LaSb (P4/mmm)
functional: HSE12
calculated band gap: 0.00 eV
experiment: LaSb (NaCl type, Fm-3m): band gap 0 eV (a metal, no gap)

tetragonal Fe2Ni3Cu (P4/mmm)
functional: SevenNet-0 (machine-learned potential)
volume: 11.4 Å3/atom

monoclinic Zr4Se2TeS5 (Cm)
functional: r²SCAN+SOC
calculated lowest direct bandgap: 0.449 eV

rhombohedral Y3Sc3Al2N8 (R3m), [1-100] axis strained uniaxially by -0.75%
functional: DFT (r2SCAN)
total energy per atom referenced to zero strain: 0.586 meV atom⁻¹
uniaxial stress (tension positive): -2.145 GPa

tetragonal Rb5AgO2Se (P4/mmm)
functional: MACE-MPA-0 (machine-learned potential)
lowest optical phonon frequency at Γ (imaginary shown as negative): 36.60 cm-1

orthorhombic Ag12CuAu (Cmmm), [100] axis strained uniaxially by -0.5%
functional: EAM (force field)
volume: 16.7 Å3/atom

BaCaZr2O6 (Amm2)
functional: SCAN
volume: 14.4 Å3/atom

tetragonal NaLaTi2O6 (P4/mmm), [110] axis strained uniaxially by -1.6%
functional: DFT-PBEsol
volume: 11.4 Å3/atom

orthorhombic LaNi2Ge (Cmcm), ε_biax = -0.8% in the (001) plane
functional: DFT (r2SCAN)
electronic DOS in a window of about ±0.2 eV centered on the Fermi energy: 0.728 states/eV per atom
total energy per atom referenced to zero strain: 0.989 meV atom⁻¹
average in-plane normal stress (+ tensile, − compressive): -1.157 GPa

rhombohedral MgCdSSe (R3m), [0001] axis strained uniaxially by -0.75%
functional: OFR2
calculated lowest direct bandgap: 1.422 eV

orthorhombic CoNi5Ge3 (Amm2)
functional: MACE-MPA-0 (machine-learned potential)
volume: 11.9 Å3/atom

cubic Rn (Im-3m), at a pressure of 3 GPa
functional: HSE06+D3
a: 4.637 Å
theoretical density: 7.397 g/cm^3
average nearest-neighbor distance: 4.015 Å
minimum first-shell distance around Rn: 4.015 Å
maximum first-shell bond length around radon: 4.015 Å
change in cell volume: -35.16 %

monoclinic C20H14S2 (P21/c), at a pressure of 4 GPa
functional: r²SCAN+D3(BJ)
directionally averaged hole effective mass (harmonic mean): 1.316 mₑ

orthorhombic C2Cl4N3P (Cmcm), ε_biax = +0.75% in the (010) plane
functional: HSE06+D3
calculated lowest direct bandgap: 4.973 eV
total energy per atom referenced to zero strain: -0.022 meV atom⁻¹
average in-plane normal stress (+ tensile, − compressive): 0.092 GPa

orthorhombic Au2Ag6Bi (Immm), +2.25% shear deformation between [100] and [001]
functional: r²SCAN+SOC
remark: doubtful
electronic DOS in a window of about ±0.2 eV centered on the Fermi energy: 0.252 states/eV per atom

tetragonal Co6InSb (P4/mmm)
functional: PET-OMat-S (machine-learned potential)
formation energy per atom: 0.18 eV atom⁻¹

LaSeO (Cmce), on the lattice of LaSO
functional: TASK
calculated lowest direct bandgap: 2.172 eV

cubic Cs2SnF6 (Fm-3m)
functional: PET-MAD-S 1.6 (machine-learned potential)
formation energy per atom: -3.01 eV atom⁻¹

orthorhombic Sc5Ir6Al (Immm)
functional: N12
volume: 15.7 Å3/atom

Ga3Al5N7Sb (P3m1)
functional: vdW-DF2
volume: 13.9 Å3/atom

tetragonal NiCu4Al2 (I4mm)
functional: MACE-MPA-0 (machine-learned potential)
single-crystal elastic constant C11: 112.5 GPa
single-crystal elastic constant C12: 140.5 GPa
single-crystal elastic constant C13: 109.6 GPa
single-crystal elastic constant C33: 187.0 GPa
single-crystal elastic constant C44: 80.03 GPa

PtAuAg10 (Cm), -0.8% uniaxial strain along [010]
functional: DFT (LDA)
calculated band gap: 0.00 eV

tetragonal SiTe2 (I4/mcm), at a pressure of 3 GPa
functional: hybrid DFT (HSE06)
calculated band gap: 0.00 eV

tetragonal CdPt5Pd2 (I4/mmm)
functional: LDA+SOC
electronic DOS in a window of about ±0.2 eV centered on the Fermi energy: 1.144 states/eV per atom